When tetragonal intermetallic Pd2Au2Zn (I4/mmm, no. 139) is calculated with PBEsol (remark: without LO-TO splitting), the highest-frequency Γ mode without LO–TO splitting is 223 cm⁻¹.
We ran PBEsol on trigonal CsZnBiF6 (cesium zinc bismuth fluoride) (P312, no. 149) (-0.5% biaxial strain in the (10-10) plane) (remark: without LO-TO splitting) and found that its highest-frequency Γ mode without LO–TO splitting is 428 cm⁻¹.